Relaxed structures from a DFT study of Ga at the coincidence interface of Mo(110) with O-terminated α-quartz SiO2(0001)

They can include metastable forms and reference structures, such as a clean host or a free molecule. Learned potentials proposed many of the starting structures, and made any amorphous part.

A periodic cell (GaMo101O72Si30), relaxed in r2SCAN with the first 35 atoms held:
204
Lattice="-5.4572 7.7176 0 -11.8239 -5.1451 0 0.0711 -0.8247 23.7967" pbc="T T T"
Mo -11.497 -1.322 0.016
Mo -6.066 6.372 0.036
Mo -10.755 -3.882 0.142
Mo -14.227 -1.244 0.085
Mo -3.311 -1.147 0.101
Mo -9.755 1.146 0.109
Mo -10.728 4.047 0.104
Mo -8.928 -1.288 0.152
Mo -15.163 1.236 0.177
Mo -4.249 1.394 0.173
Mo -5.194 3.97 0.153
Si -12.531 -2.792 21.05
Si -7.523 -2.19 21.165
Si -2.848 -1.933 21.163
Si -14.877 1.474 21.179
Si -10.098 1.715 21.177
Si -5.642 1.717 21.191
O -11.284 -2.181 21.86
O -13.486 1.748 22.001
O -7.02 1.66 22.048
O -8.462 -3.113 22.134
O -4.182 -2.129 22.053
O -1.855 1.932 22.136
O -6.837 -1.115 22.19
O -10.925 0.724 22.181
O -9.459 2.805 22.216
O -1.784 -1.354 22.317
O -4.506 1.902 22.337
O -16.039 1.476 22.351
Mo -13.236 3.101 23.634
Mo -7.103 0.399 23.694
Mo -1.542 0.508 23.728
Mo -12.432 0.595 23.664
Mo -7.851 2.904 23.659
Mo -5.852 -2.061 23.792
Mo -11.584 2.623 2.143
Mo -11.581 -5.105 2.207
Mo -9.721 -2.565 2.225
Mo -13.321 0.018 2.227
Mo -10.665 0.047 2.243
Mo -7.888 -0.003 2.247
Mo -5.204 0.038 2.207
Mo -14.246 2.589 2.199
Mo -8.794 2.593 2.157
Mo -6.121 2.617 2.205
Mo -3.341 2.597 2.225
Mo -9.715 5.159 2.216
Mo -7.02 5.181 2.21
Mo -12.469 -2.541 2.252
Mo -7.017 -2.509 2.252
Mo -2.428 0.029 2.281
Mo -4.253 5.177 2.263
Mo -9.739 1.328 4.44
Mo -10.622 3.88 4.437
Mo -7.913 3.885 4.448
Mo -10.625 -3.836 4.467
Mo -11.539 -1.272 4.472
Mo -6.081 -1.272 4.452
Mo -3.369 -1.256 4.464
Mo -14.272 -1.248 4.474
Mo -8.828 -1.242 4.464
Mo -15.182 1.321 4.452
Mo -12.448 1.321 4.459
Mo -7.004 1.317 4.452
Mo -4.277 1.315 4.471
Mo -1.545 1.315 4.458
Mo -13.35 3.882 4.454
Mo -5.187 3.881 4.465
Mo -6.083 6.447 4.474
Mo -11.535 -5.108 6.671
Mo -9.712 -2.551 6.683
Mo -12.45 -2.538 6.652
Mo -6.996 -2.544 6.682
Mo -13.37 0.027 6.668
Mo -10.634 0.037 6.681
Mo -7.907 0.023 6.675
Mo -5.178 0.036 6.685
Mo -2.442 0.024 6.679
Mo -14.275 2.601 6.691
Mo -11.548 2.606 6.697
Mo -8.819 2.61 6.686
Mo -6.094 2.606 6.69
Mo -3.367 2.607 6.682
Mo -9.725 5.165 6.691
Mo -6.998 5.174 6.693
Mo -4.263 5.172 6.7
Mo -10.621 -3.797 8.903
Mo -14.282 -1.277 8.921
Mo -6.074 -1.286 8.916
Mo -3.376 -1.272 8.925
Mo -11.521 -1.201 8.883
Mo -8.85 -1.225 8.92
Mo -15.18 1.317 8.929
Mo -12.45 1.317 8.888
Mo -9.706 1.33 8.932
Mo -7.017 1.34 8.909
Mo -4.229 1.279 8.902
Mo -1.56 1.279 8.879
Mo -6.088 6.465 8.885
Mo -13.377 3.888 8.973
Mo -10.628 3.875 8.955
Mo -7.921 3.904 8.961
Mo -5.166 3.897 8.959
Ga -12.461 -2.52 10.905
Mo -11.539 2.462 10.946
Mo -7 5.339 10.943
Mo -11.494 -5.06 11.047
Mo -7.883 -0.022 10.981
Mo -5.201 0.06 10.963
Mo -7.1 -2.385 11.126
Mo -13.404 0.033 11.084
Mo -5.985 2.432 11.064
Mo -4.296 5.171 11.146
Mo -9.648 -2.512 11.243
Mo -2.242 0.156 11.238
Mo -14.244 2.614 11.153
Mo -3.467 2.589 11.231
Mo -8.806 2.748 11.25
Mo -10.84 -0.083 11.29
Mo -9.775 5 11.259
O -4.041 -0.81 12.479
O -10.145 -4.17 12.582
O -14.754 -0.89 12.586
O -8.995 0.802 12.554
O -12.708 2.812 12.666
O -7.217 2.843 12.728
O -5.819 5.051 12.67
O -5.846 -2.752 12.827
O -10.187 -1.374 12.937
O -0.612 0.012 12.911
O -2.961 1.399 12.89
O -12.493 0.156 12.977
Si -3.686 0.21 13.723
Si -11.911 3.747 13.73
Si -6.484 3.962 13.663
Si -11.145 -4.764 13.803
Si -13.593 -0.711 13.784
Si -9.307 -0.275 13.763
O -12.983 -2.114 14.263
O -15.723 1.729 14.355
O -7.991 -0.899 14.467
O -10.737 2.944 14.512
O -5.313 3.244 14.508
O -4.963 0.664 14.596
O -2.664 -0.52 14.722
O -7.528 4.629 14.685
O -7.514 -3.444 14.834
O -10.173 0.413 14.926
O -11.497 -3.935 15.145
O -14.215 -0.129 15.152
Si -5.413 1.95 15.465
Si -7.793 -2.051 15.598
Si -10.53 1.807 15.649
Si -8.083 5.838 15.581
Si -12.498 -2.766 15.651
Si -15.231 0.995 15.697
O -4.104 -2.308 16.04
O -6.917 1.722 15.979
O -4.692 5.509 16.439
O -9.123 -2.188 16.473
O -11.879 1.593 16.479
O -1.922 1.857 16.538
O -11.683 -1.757 16.617
O -6.573 -1.715 16.583
O -9.355 2.207 16.68
O -4.495 2.236 16.741
O -14.443 1.938 16.751
O -7.186 6.144 16.88
Si -5.13 -1.971 17.232
Si -7.88 1.917 17.257
Si -10.335 -1.912 17.492
Si -3.107 2.338 17.534
Si -5.726 6.068 17.547
Si -13.043 1.823 17.557
O -11.592 -5.361 18.048
O -4.691 -0.605 17.959
O -14.74 -1.302 18.081
O -7.793 0.573 18.156
O -7.443 3.177 18.168
O -10.556 4.522 18.285
O -10.101 -0.561 18.353
O -12.788 3.199 18.37
O -10.414 -3.127 18.533
O -13.062 0.599 18.607
O -3.219 1.379 18.824
O -5.802 5.114 18.834
Si -10.957 -4.462 19.221
Si -8.78 -0.168 19.207
Si -13.911 -0.594 19.277
Si -4.067 0.086 19.267
Si -11.524 3.673 19.264
Si -6.693 3.904 19.396
O -12.974 -1.703 19.948
O -8.188 -1.514 19.859
O -10.845 2.367 19.907
O -2.998 -0.872 19.981
O -15.195 2.561 20.028
O -5.659 2.943 20.154
O -12.133 -4.152 20.274
O -5.275 0.419 20.295
O -14.855 0.03 20.438
O -8.99 0.813 20.448
O -6.403 -3.14 20.534
O -7.768 4.423 20.486

A periodic cell (GaMo100O72Si30), relaxed in r2SCAN with the first 35 atoms held:
203
Lattice="-5.4572 7.7176 0 -11.8239 -5.1451 0 0.0711 -0.8247 23.7967" pbc="T T T"
Mo -11.497 -1.322 0.016
Mo -6.066 6.372 0.036
Mo -10.755 -3.882 0.142
Mo -14.227 -1.244 0.085
Mo -3.311 -1.147 0.101
Mo -9.755 1.146 0.109
Mo -10.728 4.047 0.104
Mo -8.928 -1.288 0.152
Mo -15.163 1.236 0.177
Mo -4.249 1.394 0.173
Mo -5.194 3.97 0.153
Si -12.531 -2.792 21.05
Si -7.523 -2.19 21.165
Si -2.848 -1.933 21.163
Si -14.877 1.474 21.179
Si -10.098 1.715 21.177
Si -5.642 1.717 21.191
O -11.284 -2.181 21.86
O -13.486 1.748 22.001
O -7.02 1.66 22.048
O -8.462 -3.113 22.134
O -4.182 -2.129 22.053
O -1.855 1.932 22.136
O -6.837 -1.115 22.19
O -10.925 0.724 22.181
O -9.459 2.805 22.216
O -1.784 -1.354 22.317
O -4.506 1.902 22.337
O -16.039 1.476 22.351
Mo -13.236 3.101 23.634
Mo -7.103 0.399 23.694
Mo -1.542 0.508 23.728
Mo -12.432 0.595 23.664
Mo -7.851 2.904 23.659
Mo -5.852 -2.061 23.792
Mo -11.585 2.621 2.141
Mo -11.581 -5.106 2.211
Mo -9.723 -2.569 2.229
Mo -13.32 0.012 2.23
Mo -10.661 0.045 2.247
Mo -7.887 -0.008 2.248
Mo -5.199 0.037 2.212
Mo -14.243 2.585 2.198
Mo -8.79 2.591 2.159
Mo -6.117 2.616 2.208
Mo -3.337 2.591 2.228
Mo -9.71 5.155 2.216
Mo -7.016 5.182 2.213
Mo -12.467 -2.542 2.253
Mo -7.015 -2.512 2.255
Mo -2.425 0.027 2.285
Mo -4.251 5.175 2.264
Mo -9.74 1.315 4.436
Mo -10.611 3.876 4.445
Mo -10.623 -3.834 4.462
Mo -14.265 -1.254 4.482
Mo -11.541 -1.284 4.479
Mo -6.075 -1.276 4.451
Mo -3.359 -1.26 4.468
Mo -8.828 -1.245 4.466
Mo -15.184 1.318 4.461
Mo -12.441 1.316 4.462
Mo -7.002 1.311 4.46
Mo -4.268 1.307 4.476
Mo -1.539 1.307 4.476
Mo -13.35 3.879 4.454
Mo -7.907 3.878 4.455
Mo -5.178 3.871 4.466
Mo -6.079 6.442 4.481
Mo -11.543 -5.112 6.697
Mo -9.724 -2.558 6.696
Mo -6.989 -2.551 6.673
Mo -12.445 -2.548 6.696
Mo -13.358 0.009 6.681
Mo -10.634 0.029 6.701
Mo -7.903 0.015 6.668
Mo -5.158 0.019 6.699
Mo -2.435 0.02 6.698
Mo -14.274 2.599 6.68
Mo -11.545 2.596 6.689
Mo -8.812 2.602 6.691
Mo -6.076 2.595 6.679
Mo -3.355 2.596 6.706
Mo -9.721 5.16 6.689
Mo -6.987 5.169 6.691
Mo -4.259 5.16 6.697
Mo -10.617 -3.814 8.925
Mo -14.27 -1.274 8.93
Mo -6.075 -1.287 8.905
Mo -8.846 -1.247 8.907
Mo -15.172 1.305 8.89
Mo -12.456 1.311 8.879
Mo -9.716 1.295 8.921
Mo -7.003 1.316 8.897
Mo -4.216 1.272 8.888
Mo -7.925 3.848 8.917
Mo -13.371 3.87 8.945
Mo -6.08 6.469 8.88
Mo -11.571 -1.261 9.02
Mo -3.311 -1.276 8.981
Mo -1.528 1.334 9.024
Mo -10.618 3.877 8.952
Mo -5.168 3.892 8.961
Mo -11.538 2.474 10.937
Mo -11.468 -5.133 10.986
Mo -7.885 -0.022 10.965
Mo -5.2 0.048 10.962
Mo -5.96 2.397 11.041
Ga -7.123 5.254 10.957
Mo -7.116 -2.397 11.097
Mo -13.424 0.091 11.059
Mo -14.236 2.597 11.143
Mo -4.241 5.231 11.072
Mo -9.588 -2.485 11.227
Mo -10.764 0.001 11.185
Mo -2.302 0.18 11.172
Mo -3.45 2.539 11.19
Mo -8.811 2.754 11.264
Mo -9.797 4.955 11.297
O -10.216 -4.12 12.526
O -14.707 -0.96 12.498
O -4.116 -0.822 12.519
O -5.873 5.038 12.52
O -8.939 0.799 12.571
O -12.726 2.744 12.686
O -7.218 2.834 12.691
O -5.884 -2.796 12.805
O -0.656 0.062 12.788
O -10.181 -1.378 12.875
O -12.446 0.02 12.863
O -2.964 1.401 12.857
Si -6.498 3.992 13.588
Si -11.206 -4.739 13.735
Si -13.577 -0.756 13.721
Si -9.316 -0.293 13.738
Si -3.705 0.228 13.707
Si -11.937 3.709 13.726
O -13.026 -2.143 14.28
O -15.801 1.73 14.279
O -8.016 -0.924 14.467
O -10.75 2.936 14.516
O -5.33 3.302 14.465
O -4.971 0.721 14.572
O -7.541 4.688 14.591
O -2.675 -0.473 14.722
O -7.542 -3.469 14.821
O -10.206 0.391 14.889
O -14.199 -0.063 15.032
O -11.549 -3.966 15.111
Si -5.419 2.009 15.433
Si -8.075 5.862 15.545
Si -7.8 -2.074 15.591
Si -15.232 1.027 15.614
Si -10.537 1.781 15.633
Si -12.516 -2.789 15.66
O -4.078 -2.307 16.035
O -6.915 1.767 15.965
O -4.65 5.512 16.406
O -9.114 -2.208 16.49
O -6.559 -1.744 16.55
O -11.878 1.568 16.474
O -11.675 -1.779 16.599
O -1.921 1.84 16.569
O -14.433 1.966 16.666
O -9.358 2.173 16.66
O -4.49 2.287 16.702
O -7.147 6.137 16.827
Si -5.123 -1.994 17.217
Si -7.883 1.906 17.246
Si -10.336 -1.921 17.492
Si -13.062 1.826 17.523
Si -3.124 2.339 17.534
Si -5.696 6.052 17.514
O -11.575 -5.383 18.047
O -4.709 -0.631 17.965
O -14.748 -1.307 18.086
O -7.791 0.55 18.129
O -7.471 3.156 18.18
O -10.108 -0.565 18.347
O -12.8 3.196 18.348
O -10.556 4.49 18.261
O -10.428 -3.132 18.534
O -13.104 0.609 18.579
O -3.265 1.376 18.814
O -5.795 5.081 18.785
Si -10.964 -4.47 19.221
Si -8.783 -0.167 19.196
Si -11.536 3.663 19.25
Si -13.919 -0.593 19.275
Si -4.09 0.073 19.268
Si -6.694 3.895 19.384
O -12.973 -1.695 19.95
O -8.206 -1.508 19.871
O -10.876 2.361 19.919
O -3.006 -0.868 19.983
O -15.199 2.564 20.033
O -5.66 2.939 20.15
O -12.144 -4.153 20.267
O -5.291 0.411 20.299
O -14.86 0.029 20.439
O -8.989 0.836 20.422
O -6.407 -3.126 20.506
O -7.756 4.433 20.478

A periodic cell (GaMo100O72Si30), relaxed in r2SCAN with the first 35 atoms held:
203
Lattice="-5.4572 7.7176 0 -11.8239 -5.1451 0 0.0711 -0.8247 23.7967" pbc="T T T"
Mo -11.497 -1.322 0.016
Mo -6.066 6.372 0.036
Mo -10.755 -3.882 0.142
Mo -14.227 -1.244 0.085
Mo -3.311 -1.147 0.101
Mo -9.755 1.146 0.109
Mo -10.728 4.047 0.104
Mo -8.928 -1.288 0.152
Mo -15.163 1.236 0.177
Mo -4.249 1.394 0.173
Mo -5.194 3.97 0.153
Si -12.531 -2.792 21.05
Si -7.523 -2.19 21.165
Si -2.848 -1.933 21.163
Si -14.877 1.474 21.179
Si -10.098 1.715 21.177
Si -5.642 1.717 21.191
O -11.284 -2.181 21.86
O -13.486 1.748 22.001
O -7.02 1.66 22.048
O -8.462 -3.113 22.134
O -4.182 -2.129 22.053
O -1.855 1.932 22.136
O -6.837 -1.115 22.19
O -10.925 0.724 22.181
O -9.459 2.805 22.216
O -1.784 -1.354 22.317
O -4.506 1.902 22.337
O -16.039 1.476 22.351
Mo -13.236 3.101 23.634
Mo -7.103 0.399 23.694
Mo -1.542 0.508 23.728
Mo -12.432 0.595 23.664
Mo -7.851 2.904 23.659
Mo -5.852 -2.061 23.792
Mo -11.594 2.614 2.146
Mo -11.587 -5.11 2.213
Mo -9.733 -2.57 2.23
Mo -7.026 -2.516 2.25
Mo -13.327 0.009 2.236
Mo -10.675 0.041 2.243
Mo -5.209 0.034 2.205
Mo -14.256 2.583 2.204
Mo -8.801 2.588 2.156
Mo -6.127 2.611 2.204
Mo -3.343 2.59 2.226
Mo -9.722 5.153 2.215
Mo -7.023 5.177 2.211
Mo -12.474 -2.548 2.261
Mo -7.9 -0.011 2.251
Mo -2.431 0.023 2.285
Mo -4.258 5.171 2.266
Mo -6.097 -1.283 4.449
Mo -9.757 1.312 4.445
Mo -7.016 1.307 4.445
Mo -10.637 3.869 4.438
Mo -7.93 3.869 4.441
Mo -10.642 -3.846 4.482
Mo -14.282 -1.26 4.489
Mo -11.555 -1.287 4.493
Mo -3.378 -1.267 4.461
Mo -8.847 -1.248 4.462
Mo -15.195 1.309 4.469
Mo -12.463 1.308 4.469
Mo -4.283 1.302 4.471
Mo -1.553 1.307 4.468
Mo -13.373 3.873 4.462
Mo -5.195 3.869 4.467
Mo -6.094 6.436 4.483
Mo -11.561 -5.12 6.694
Mo -12.477 -2.556 6.704
Mo -9.743 -2.567 6.707
Mo -7.025 -2.568 6.671
Mo -13.391 0.003 6.707
Mo -10.67 0.015 6.704
Mo -7.937 0.001 6.673
Mo -5.201 0.017 6.669
Mo -2.452 0.014 6.692
Mo -14.295 2.583 6.701
Mo -11.581 2.586 6.694
Mo -8.842 2.588 6.674
Mo -6.114 2.591 6.672
Mo -3.368 2.58 6.699
Mo -9.748 5.148 6.682
Mo -7.017 5.155 6.682
Mo -4.277 5.156 6.712
Mo -10.62 -3.791 8.929
Mo -14.301 -1.297 8.943
Mo -6.108 -1.301 8.893
Mo -3.407 -1.283 8.902
Mo -8.885 -1.237 8.911
Mo -12.493 1.291 8.897
Mo -9.753 1.299 8.925
Mo -7.037 1.314 8.892
Mo -4.26 1.268 8.868
Mo -10.651 3.857 8.939
Mo -7.954 3.882 8.936
Mo -5.198 3.864 8.937
Mo -6.11 6.418 8.886
Mo -11.586 -1.276 9.038
Mo -15.231 1.307 8.961
Mo -1.54 1.291 9.013
Mo -13.399 3.865 8.975
Ga -11.542 -5.099 10.917
Mo -5.228 0.024 10.941
Mo -11.562 2.453 10.947
Mo -7.053 5.27 10.945
Mo -7.916 -0.014 10.96
Mo -6.002 2.401 11.04
Mo -7.126 -2.391 11.094
Mo -2.453 -0.02 11.062
Mo -13.451 0.072 11.066
Mo -4.315 5.058 11.112
Mo -10.84 -0.034 11.222
Mo -14.238 2.622 11.238
Mo -3.533 2.556 11.2
Mo -9.588 -2.532 11.289
Mo -8.825 2.753 11.261
Mo -9.801 4.943 11.276
O -14.696 -0.999 12.524
O -4.143 -0.855 12.512
O -8.915 0.824 12.581
O -12.192 -4.922 12.678
O -12.691 2.698 12.717
O -7.195 2.884 12.698
O -5.826 5.112 12.667
O -9.805 -3.954 12.786
O -5.896 -2.813 12.792
O -2.92 1.322 12.758
O -10.2 -1.324 12.861
O -12.454 -0.002 12.869
Si -6.45 3.983 13.65
Si -10.98 -4.662 13.708
Si -13.566 -0.797 13.741
Si -9.302 -0.275 13.737
Si -3.639 0.185 13.677
Si -11.914 3.696 13.739
O -13.012 -2.191 14.281
O -15.695 1.728 14.264
O -8.014 -0.951 14.445
O -10.704 2.942 14.514
O -5.269 3.239 14.458
O -2.565 -0.552 14.619
O -4.856 0.68 14.604
O -7.485 4.597 14.713
O -7.49 -3.483 14.856
O -10.179 0.398 14.903
O -11.454 -3.967 15.107
O -14.174 -0.113 15.064
Si -5.347 1.965 15.447
Si -7.777 -2.077 15.592
Si -15.192 1.014 15.611
Si -10.492 1.795 15.641
Si -8.027 5.851 15.556
Si -12.458 -2.826 15.65
O -4.055 -2.257 16.027
O -6.841 1.708 15.978
O -4.641 5.53 16.387
O -9.081 -2.211 16.503
O -6.537 -1.704 16.538
O -11.824 1.592 16.498
O -11.647 -1.78 16.584
O -1.858 1.801 16.58
O -9.292 2.184 16.642
O -14.394 1.942 16.675
O -4.428 2.279 16.712
O -7.133 6.184 16.848
Si -5.105 -1.961 17.21
Si -7.827 1.899 17.242
Si -10.315 -1.915 17.487
Si -13.025 1.831 17.532
Si -3.058 2.331 17.535
Si -5.67 6.072 17.51
O -11.534 -5.371 18.047
O -4.688 -0.601 17.962
O -14.69 -1.305 18.065
O -7.765 0.559 18.151
O -7.416 3.162 18.16
O -10.089 -0.551 18.332
O -10.546 4.518 18.253
O -12.784 3.209 18.351
O -10.417 -3.11 18.549
O -13.062 0.621 18.598
O -3.226 1.39 18.832
O -5.768 5.095 18.782
Si -10.946 -4.455 19.226
Si -8.772 -0.163 19.197
Si -11.519 3.682 19.246
Si -13.895 -0.582 19.271
Si -4.069 0.092 19.27
Si -6.67 3.909 19.378
O -8.205 -1.509 19.871
O -10.852 2.379 19.914
O -12.964 -1.684 19.962
O -3.001 -0.86 19.992
O -15.187 2.582 20.049
O -5.651 2.952 20.164
O -12.14 -4.149 20.264
O -5.283 0.421 20.293
O -14.857 0.039 20.422
O -8.99 0.829 20.431
O -6.398 -3.119 20.509
O -7.75 4.442 20.461

A periodic cell (GaMo100O72Si30), relaxed in r2SCAN with the first 35 atoms held:
203
Lattice="-5.4572 7.7176 0 -11.8239 -5.1451 0 0.0711 -0.8247 23.7967" pbc="T T T"
Mo -11.497 -1.322 0.016
Mo -6.066 6.372 0.036
Mo -10.755 -3.882 0.142
Mo -14.227 -1.244 0.085
Mo -3.311 -1.147 0.101
Mo -9.755 1.146 0.109
Mo -10.728 4.047 0.104
Mo -8.928 -1.288 0.152
Mo -15.163 1.236 0.177
Mo -4.249 1.394 0.173
Mo -5.194 3.97 0.153
Si -12.531 -2.792 21.05
Si -7.523 -2.19 21.165
Si -2.848 -1.933 21.163
Si -14.877 1.474 21.179
Si -10.098 1.715 21.177
Si -5.642 1.717 21.191
O -11.284 -2.181 21.86
O -13.486 1.748 22.001
O -7.02 1.66 22.048
O -8.462 -3.113 22.134
O -4.182 -2.129 22.053
O -1.855 1.932 22.136
O -6.837 -1.115 22.19
O -10.925 0.724 22.181
O -9.459 2.805 22.216
O -1.784 -1.354 22.317
O -4.506 1.902 22.337
O -16.039 1.476 22.351
Mo -13.236 3.101 23.634
Mo -7.103 0.399 23.694
Mo -1.542 0.508 23.728
Mo -12.432 0.595 23.664
Mo -7.851 2.904 23.659
Mo -5.852 -2.061 23.792
Mo -11.587 2.619 2.147
Mo -11.58 -5.104 2.209
Mo -9.725 -2.564 2.229
Mo -13.322 0.014 2.232
Mo -10.667 0.046 2.247
Mo -5.206 0.04 2.207
Mo -14.249 2.586 2.202
Mo -8.798 2.594 2.158
Mo -6.125 2.616 2.208
Mo -3.339 2.596 2.228
Mo -9.718 5.158 2.217
Mo -7.018 5.182 2.208
Mo -12.469 -2.544 2.253
Mo -7.021 -2.511 2.255
Mo -7.892 -0.005 2.252
Mo -2.43 0.029 2.285
Mo -4.255 5.175 2.263
Mo -9.746 1.322 4.445
Mo -10.627 3.88 4.444
Mo -10.633 -3.838 4.475
Mo -14.273 -1.258 4.471
Mo -11.546 -1.272 4.491
Mo -6.084 -1.273 4.46
Mo -3.368 -1.251 4.457
Mo -8.836 -1.241 4.47
Mo -15.179 1.316 4.462
Mo -12.451 1.319 4.468
Mo -7.011 1.315 4.451
Mo -4.277 1.311 4.473
Mo -1.542 1.318 4.464
Mo -13.357 3.885 4.456
Mo -7.925 3.882 4.455
Mo -5.187 3.877 4.465
Mo -6.09 6.444 4.476
Mo -11.547 -5.1 6.682
Mo -9.724 -2.551 6.71
Mo -12.455 -2.537 6.698
Mo -7.013 -2.546 6.673
Mo -13.363 0.021 6.696
Mo -10.644 0.032 6.702
Mo -7.926 0.029 6.689
Mo -5.186 0.032 6.676
Mo -2.446 0.022 6.696
Mo -14.28 2.602 6.69
Mo -11.558 2.599 6.695
Mo -8.826 2.605 6.685
Mo -6.102 2.603 6.679
Mo -3.356 2.602 6.692
Mo -9.735 5.162 6.693
Mo -7.001 5.173 6.684
Mo -4.264 5.165 6.689
Mo -10.635 -3.814 8.92
Mo -14.286 -1.273 8.938
Mo -6.087 -1.276 8.903
Mo -3.372 -1.253 8.911
Mo -8.865 -1.231 8.902
Mo -15.192 1.324 8.891
Mo -12.456 1.304 8.888
Mo -7.016 1.329 8.896
Mo -4.235 1.288 8.889
Mo -10.623 3.908 8.921
Mo -5.172 3.903 8.929
Mo -6.085 6.458 8.873
Mo -11.558 -1.273 9.039
Mo -9.769 1.322 8.988
Mo -1.516 1.321 9.003
Mo -13.374 3.878 8.979
Mo -7.93 3.888 8.951
Mo -5.203 0.048 10.947
Mo -7.009 5.309 10.931
Mo -11.487 -5.134 11.035
Mo -7.883 -0.02 10.98
Mo -13.441 0.092 11.011
Mo -5.972 2.431 11.037
Ga -11.439 2.519 10.981
Mo -7.133 -2.361 11.093
Mo -2.31 0.052 11.14
Mo -14.29 2.557 11.093
Mo -4.295 5.185 11.122
Mo -9.651 -2.479 11.217
Mo -10.77 -0.12 11.211
Mo -3.518 2.533 11.204
Mo -8.777 2.783 11.298
Mo -9.764 4.973 11.277
O -10.196 -4.115 12.509
O -14.692 -0.965 12.5
O -4.117 -0.832 12.502
O -8.928 0.805 12.584
O -12.673 2.74 12.577
O -7.189 2.848 12.716
O -5.801 5.058 12.663
O -5.872 -2.801 12.768
O -12.425 0.027 12.81
O -0.628 0.098 12.839
O -2.953 1.373 12.827
O -10.167 -1.387 12.912
Si -13.547 -0.746 13.696
Si -3.671 0.201 13.696
Si -11.938 3.695 13.671
Si -6.455 3.965 13.656
Si -11.166 -4.712 13.759
Si -9.297 -0.285 13.752
O -12.986 -2.127 14.265
O -15.733 1.775 14.288
O -7.996 -0.92 14.475
O -10.764 2.929 14.489
O -5.282 3.236 14.486
O -4.915 0.667 14.608
O -7.565 -3.482 14.749
O -2.63 -0.535 14.674
O -7.497 4.615 14.688
O -10.197 0.395 14.898
O -14.156 -0.044 15.013
O -11.505 -3.935 15.133
Si -5.389 1.952 15.458
Si -7.797 -2.104 15.568
Si -15.196 1.033 15.612
Si -10.525 1.794 15.626
Si -8.046 5.843 15.563
Si -12.499 -2.767 15.655
O -4.058 -2.301 16.048
O -6.894 1.721 15.964
O -4.633 5.523 16.383
O -9.113 -2.231 16.468
O -6.553 -1.806 16.533
O -11.851 1.586 16.49
O -1.92 1.852 16.542
O -11.673 -1.761 16.61
O -9.332 2.195 16.633
O -14.41 1.959 16.683
O -4.492 2.256 16.743
O -7.129 6.169 16.841
Si -5.116 -2 17.219
Si -7.867 1.907 17.237
Si -10.322 -1.922 17.483
Si -13.039 1.829 17.537
Si -3.106 2.332 17.538
Si -5.671 6.057 17.508
O -11.543 -5.384 18.048
O -4.728 -0.625 17.962
O -14.733 -1.31 18.082
O -7.784 0.561 18.135
O -7.451 3.163 18.163
O -10.087 -0.564 18.331
O -10.539 4.493 18.274
O -12.792 3.202 18.358
O -10.417 -3.124 18.535
O -13.083 0.607 18.588
O -3.232 1.361 18.815
O -5.77 5.075 18.773
Si -10.95 -4.463 19.223
Si -8.774 -0.165 19.195
Si -13.912 -0.591 19.275
Si -4.088 0.073 19.262
Si -11.527 3.669 19.257
Si -6.681 3.899 19.375
O -8.197 -1.508 19.866
O -10.869 2.361 19.918
O -12.972 -1.693 19.954
O -3.013 -0.877 19.977
O -15.188 2.575 20.042
O -5.657 2.939 20.149
O -12.139 -4.149 20.262
O -5.287 0.416 20.295
O -14.861 0.034 20.43
O -8.99 0.83 20.426
O -6.402 -3.126 20.515
O -7.744 4.44 20.468
